Computed values

Sm2Os3Zn(0001) in P63/mmc, hexagonal, slab: large by RPBE => adsorption energy of N by RPBE -1.14 eV, adsorption energy of O by RPBE -0.61 eV, adsorption energy of N less that of O by RPBE -0.53 eV